First-principles data

## AlH(CH3)2F(ads) → Al(CH3)2F(ads) + H(ads) on RuAl(110) with mixed Al/Ru termination
RPBE//rev-vdW-DF2 results
remark: the saddle has no imaginary mode on a rigid slab; the saddle is mainly another motion than the bond's breaking
activation barrier from the adsorbed reactant: 0.01 eV

## PH* → H* + P* on Cu(111)
optB88-vdW//rev-vdW-DF2 results
remark: the same calculation in rev-vdW-DF2 missed its lab check
activation barrier from the adsorbed reactant: 0.45 eV

## Al(CH3)F* → Al(CH3)* + F* on the Al-terminated NiAl(100) surface
rev-vdW-DF2 results
remark: this method missed its lab check
activation barrier from the adsorbed reactant: 0.38 eV

## the reaction CHCCHC* → 2 CHC* on Ir(100)
r²SCAN+rVV10//rev-vdW-DF2 results
remark: the same calculation in rev-vdW-DF2 missed its lab check
activation barrier from the adsorbed reactant: 1.38 eV

## reaction Hf(CH3)(Cp)* → Hf(Cp)* + CH3* on Si-terminated HfSi(210) (axes b < c < a)
rev-vdW-DF2 results
remark: this method missed its lab check
activation barrier from the adsorbed reactant: 1.41 eV

## *NH3 → *NH2 + *H on CH2CHCH2*-precovered Ru(0001), 2.9 CH2CHCH2* nm⁻², lateral cell area: 1.02 nm²
rev-vdW-DF2 results
remark: this method missed its lab check on clean surfaces' barriers
activation barrier from the adsorbed reactant: 0.97 eV
reverse activation barrier from the separately adsorbed products: 1.49 eV
energy of the transition state less that on the clean surface, both relative to the gas: 0.26 eV

## Al(CH3CH(CH2)CH3)Cl2* → Al(CH3CH(CH2)CH3)Cl* + Cl* on the Al-terminated Ni2Al3(10-11) surface
r²SCAN+rVV10//rev-vdW-DF2 results
remark: the same calculation in rev-vdW-DF2 missed its lab check
activation barrier from the adsorbed reactant: 0.47 eV
energy of the transition state relative to the gas-phase reactant: -2.13 eV

## reaction RhCp(CO)2* → Rh(CO)2* + (Cp)* on Rh(211) precovered with 7.3 CO per nm², lateral cell area: 1.78 nm²
rev-vdW-DF2 results
remark: this method missed its lab check on clean surfaces' barriers; the barrier may be too high, as the path starts above the reactants' lowest state
activation barrier from the adsorbed reactant: 0.83 eV
energy of the transition state relative to the gas-phase reactant: -2.65 eV

## Ta(CO)2* → Ta(CO)* + CO* on the N-terminated ε-TaN(10-11) surface
optB88-vdW//rev-vdW-DF2 results
remark: the same calculation in rev-vdW-DF2 missed its lab check; the top lies below the separated reactants or products
activation barrier from the adsorbed reactant: 0.80 eV

## the reaction Ni(CH2CHCH2)(Cp)* → Ni(cyclo[CCHCHCHCH])(CH2CHCH2)* + H* on Ni-terminated δ-Ni2Si(100) (axes b < a < c) precovered with 13.4 Si per nm², 1.05 nm² cell
rev-vdW-DF2 results
remark: this method missed its lab check on clean surfaces' barriers; the surface itself rearranges; DFT didn't follow the whole path
activation barrier from the adsorbed reactant: 1.13 eV
energy of the transition state relative to the gas-phase reactant: -1.14 eV

## decomposition of surface-bound PF2 to surface-bound PF and fluorine adatom on Pt(111)
RPBE//rev-vdW-DF2 results
activation barrier from the adsorbed reactant: 1.25 eV

## reaction SiH3N(CH3)2* → SiH2N(CH3)2* + H* on Si-terminated MnP-type RhSi(011) (axes b < a < c) precovered with 3.8 CH2CHCH2 per nm², lateral cell area: 1.58 nm²
RPBE//rev-vdW-DF2 results
remark: the layer rearranges into a higher form than its reference, and a lower one may exist; an adsorbed state may be short-lived; it may split as it lands; the layer has a lower arrangement that the search missed; the reactant is unbound in this method, so this means little
activation barrier from the adsorbed reactant: 0.03 eV

## the reaction Al(CH3)2Cl* → Al(CH3)2* + Cl* on Al/Co-terminated CoAl(110) precovered with 3.3 PF3 per nm², 0.91 nm² cell
RPBE//rev-vdW-DF2 results
remark: an adsorbate has partly split; the saddle is mainly another motion than the bond's breaking; the reactant is unbound in this method, so this means little; the top lies below the separated reactants or products
activation barrier from the adsorbed reactant: -0.06 eV

## the reaction Mo(N(CH3)2)4* → Mo(N(CH3)2)3* + N(CH3)2* on Mo(110) precovered with 5.7 CH3 per nm², 1.75 nm² cell
optB88-vdW//rev-vdW-DF2 results
remark: the same calculation in rev-vdW-DF2 missed its lab check on clean surfaces' barriers
activation barrier from the adsorbed reactant: 0.52 eV
energy of the transition state less that on the clean surface, both relative to the gas: 3.56 eV

## reaction HF* → F* + H* on Al/Ir-terminated IrAl(110) precovered with 11.7 F per nm², lateral cell area: 1.02 nm²
RPBE//rev-vdW-DF2 results
remark: the surface itself rearranges; the layer rearranges into a lower form than its reference; the layer has a lower arrangement that the search missed; counts from the reactant's rearranged layer; the top may be too high, as its layer is in a higher form than the reactant's; may include a further rebuilding of the surface
activation barrier from the adsorbed reactant: 0.71 eV

## reaction Ti(cyclo[CCHCHCHCH])(CH3)2(Cp)* → Ti(CH3)2(Cp)* + cyclo[CCHCHCHCH]* on Si-terminated C49-TiSi2(021) (axes a < c < b)
optB88-vdW//rev-vdW-DF2 results
remark: the same calculation in rev-vdW-DF2 missed its lab check; DFT didn't follow the whole path
activation barrier from the adsorbed reactant: 1.12 eV

## HI* → H* + I* on Si-terminated Mo5Si3(110)
RPBE//rev-vdW-DF2 results
remark: the reactant is unbound in this method, so this means little
activation barrier from the adsorbed reactant: 0.11 eV

## reaction AlCpI2* → AlI2* + (Cp)* on Al-terminated D023-ZrAl3(110)
RPBE//rev-vdW-DF2 results
activation barrier from the adsorbed reactant: 0.42 eV
energy of the transition state relative to the gas-phase reactant: -0.67 eV

## elementary step SiH3Cl* → SiH3* + Cl* on NbSi2(10-12) (Si termination) with CH3O pre-adsorbed at 7.8 per nm², lateral cell area: 1.53 nm²
r²SCAN+rVV10//rev-vdW-DF2 results
remark: the same calculation in rev-vdW-DF2 missed its lab check on clean surfaces' barriers; the surface itself rearranges; an adsorbed state may be short-lived; it may split as it lands; the saddle has no imaginary mode on a rigid slab; the layer rearranges into a higher form than its reference, and a lower one may exist; the barrier may be too low, as DFT didn't follow the whole path
activation barrier from the adsorbed reactant: 1.88 eV

## reaction W((CH3)3CN)2(N(CH3)2)2* → W((CH3)3CN)2(N(CH3)2)* + N(CH3)2* on Si-terminated tetragonal WSi2(112)
rev-vdW-DF2 results
remark: this method missed its lab check; the saddle has no imaginary mode on a rigid slab; the surface itself rearranges; the barrier may be too low, as DFT didn't follow the whole path
activation barrier from the adsorbed reactant: 0.34 eV
energy of the transition state relative to the gas-phase reactant: -2.78 eV

## reaction CpH* → cyclo[CCH2CHCHCH]* + H* on Hf/N-terminated HfN(100)
r²SCAN+rVV10//rev-vdW-DF2 results
remark: the same calculation in rev-vdW-DF2 missed its lab check
activation barrier from the adsorbed reactant: 1.83 eV
energy of the transition state relative to the gas-phase reactant: -0.44 eV

## the reaction Co(CO)3(NO)* → Co(CO)3* + NO* on Si-terminated CoSi2(111) precovered with 5.4 Co per nm², 1.12 nm² cell
r²SCAN+rVV10//rev-vdW-DF2 results
remark: the same calculation in rev-vdW-DF2 missed its lab check on clean surfaces' barriers; may include the slab's own magnetism; an adsorbed state may be short-lived; it may split as it lands
activation barrier from the adsorbed reactant: 0.66 eV

## bond-scission step SiIN(C(CH3)(NCH3))(CH3)* -> SiN(C(CH3)(NCH3))(CH3)* + I* on Ni/Si-terminated NiSi(010) in the b < a < c axis setting
rev-vdW-DF2 results
remark: this method missed its lab check
activation barrier from the adsorbed reactant: 0.05 eV

## reaction cyclo[CH(Si)CHCHCHCH]* → (Cp)* + Si* on Mo/Si-terminated tetragonal MoSi2(110)
RPBE//rev-vdW-DF2 results
activation barrier from the adsorbed reactant: 0.42 eV

## the reaction Si(CH3)(CHCH2)* → SiCHCH2* + CH3* on Al/Cu-terminated θ-CuAl2(101)
rev-vdW-DF2 results
remark: this method missed its lab check; the surface itself rearranges
activation barrier from the adsorbed reactant: 1.16 eV